DFT results

| crystal | symmetry | case | functional | result |
|---|---|---|---|---|
| SnLa3N | P63/mmc | - | DFT (r2SCAN) | D_calc 6.75 g/cm^3; cohesive energy 5.08 eV atom⁻¹; density of states at the Fermi energy 0.551 per eV per atom |
| Pd4ThCsSi2P2 | P4/mmm | (001) surface plane, alternative slab cut | DFT (r2SCAN) | surface energy σ 0.53 J m⁻² |
| WCu3AsSe3 | Cmm2 | NSP calculation | DFT (r2SCAN) | D_calc 6.54 g/cm^3; cohesive energy 4.01 eV atom⁻¹; density of states at the Fermi energy 0.155 per eV per atom |
| HfBr3 | P63/mcm | (10-10) surface plane | DFT (r2SCAN) | ΔE_ads of undissociated H2O at the r²SCAN level -0.11 eV |